DFT results

With rev-vdW-DF2, we obtain for AlH2(CH3) adsorbed on Al/Ni-terminated NiAl(110) a longest Al-H bond length within the adsorbate of 1.86 Å.